DFT results

According to MACE-MPA-0 (machine-learned potential), a neutral Ga vacancy (site 3 of 3) in In2Ga3AlP6 (P1) (24-atom cell, from the pure elements) has a ΔE_f of 3.01 eV. At the rev-vdW-DF2 level, a Te dopant on a S site in trigonal TaWSSe3 (P3m1, trigonal) (1 of 4 replaced) shows a substitution energy E_sub of 1.51 eV. At the r2SCAN level, trigonal W2MoN3 (P3m1, trigonal) shows a density of electronic states g(E) within roughly 0.4 eV on either side of the Fermi level of 0.639 states/eV per atom. At the PBE level, the (11-20) facet of trigonal ordered AlAs0.5P0.5 (P3m1, trigonal) (film 5.9 angstroms in thickness) shows an IP of 5.69 eV. At the r2SCAN level, a neutral Cl vacancy defect in a sheet of LuInAsCl (36-atom simulation cell) shows a total magnetic moment per cell of 1 μB and a max. atomic spin moment m_s of 0.043 μB. At the PBEsol level, a neutral Mo vacancy defect in orthorhombic Ti2MoSi6 (C222, orthorhombic) (vs. pure elements, 36 atoms/cell) shows a ΔE_f of 4.10 eV. According to optB88-vdW, a thin (001)-oriented layer of NiSi (roughly 9 Å in thickness, outermost Ni sites occupied by Pt) has a workfunction of 5.07 eV. According to PBE, trigonal ordered Hf0.25Zr0.75AlN2 (P-3m1, trigonal) has an average volume per atom of 10.6 Å^3/atom. At the PBEsol level, tetragonal TiRuO4 (I4_1md, tetragonal) shows a formation energy from the elements of -2.05 eV atom⁻¹. At the HSE06@PBE level, the (11-20) facet of LiNbO3-type LiTaO3 (film 10.4 angstroms in thickness) shows an IP of 7.87 eV. According to LAK, SrLa2S2Se2 (Cc) has a calculated maximum bandgap in the neighbourhood of the Fermi energy of 2.747 eV and a calculated energy gap between occupied and unoccupied states of 2.747 eV. According to PET-OMat-S (machine-learned potential), the (110) facet of rocksalt MnO (Fm-3m, cubic) (film 4.7 angstroms in thickness) (remark: not the ground state) has a γ_surf of 1.48 J/m2. According to HSE06, the (11-20) facet of beta-NaS (P6_3/mmc, hexagonal) (film 11.1 angstroms in thickness) has an IP of 4.74 eV. According to LDA, tetragonal ordered CsPbBr0.5Cl2.5 (I4/mmm, tetragonal) (remark: doubtful: it includes the strain energy of another functional's geometry) has a ΔE_mix vs. Pm-3m CsPbBr3 and Pm-3m CsPbCl3 of 1.385 meV per atom. According to PBEsol, triclinic SnSi2CGe2 (P1, triclinic) has a density of electronic states g(E) within roughly 0.4 eV on either side of the Fermi level of 0.189 states/eV per atom. At the PBEsol level, orthorhombic MgFeF4 (Cmmm, orthorhombic) shows a formation energy from the elements of -2.67 eV atom⁻¹. According to PBE+D3(BJ), a two-dimensional (2D) nanosheet of monoclinic HfSnS2Se2 (Pm, monoclinic) (1 monolayer) has a cleaving energy of 0.35 J/m2. At the PBEsol level, the (110) facet of triclinic Ge2Sb2Te5 (P-1, triclinic) (film 10.1 angstroms in thickness) shows an IP of 4.70 eV. According to PBEsol, the (100) facet of monoclinic YSc2In3N6 (C2/m, monoclinic) (film 13.9 angstroms in thickness) has an IP of 4.40 eV. At the PBE level, the (010) facet of cryolite-type Na3ScCl6 (film 14.4 angstroms in thickness) shows an electron affinity χ of 3.71 eV. At the PBEsol level, the (010) surface of HfPtSi2 (Pmn21) (11.4 Å film) shows a density of electronic states g(E) within roughly 0.2 eV on either side of the Fermi level of 0.369 states/eV per atom. According to PBEsol, the (100) facet of orthorhombic TiSi (Cmmm, orthorhombic) (film 7.2 angstroms in thickness) has a γ_surf of 1.75 J/m2. At the r2SCAN level, monoclinic ordered PbSi1.5Ge2.5 (C2, monoclinic) shows a formation energy from the elements of 0.14 eV atom⁻¹. At the PBE level, the (100) surface of D022 TaPd3 (I4/mmm) (5.9 Å film) shows a workfunction of 4.57 eV. At the PBE level, monoclinic ScIn2Ga3N6 (Cm, monoclinic) shows a Debye temperature Θ_D from the average sound velocity of 468.0 K. According to r²SCAN+D3(BJ)-ATM, a neutral native Ag interstitial in trigonal ScAgGe (P31m, trigonal) (27-atom simulation cell) has a density of electronic states g(E) within roughly 0.4 eV on either side of the Fermi level of 0.328 states/eV per atom. At the PBEsol level, the (11-20) facet of hexagonal LuSi2 (film 6.1 angstroms in thickness) shows a density of electronic states g(E) within roughly 0.2 eV on either side of the Fermi level of 0.366 states/eV per atom. At the PET-OMAD-S (machine-learned potential) level, the (001) facet of rutile WO2 (P4_2/mnm, tetragonal) (film 5.3 angstroms in thickness) shows a γ_surf of 1.54 J/m2. At the PBEsol level, Pb substituting for Ga in GaAlAsSb (Pmm2) (1 in 8) shows a calculated energy gap between occupied and unoccupied states of 0.000 eV. At the PBEsol level, orthorhombic ordered Zr0.5Ti0.5Li (Imma, orthorhombic) shows an average volume per atom of 19.6 Å^3/atom. According to PBEsol, AuBe5-type ZrNi5 (F-43m, cubic) (remark: doubtful) has a density of electronic states g(E) within roughly 0.4 eV on either side of the Fermi level of 1.091 states/eV per atom and a spin polarization near the Fermi level of -14.79 %. According to PBE, the (111) facet of fcc Ni (film 10.2 angstroms in thickness) has a workfunction of 5.03 eV. As measured, the (111) surface of Ni (Fm-3m) has a work function of 5.4 eV (single crystal, (111) face, photoemission).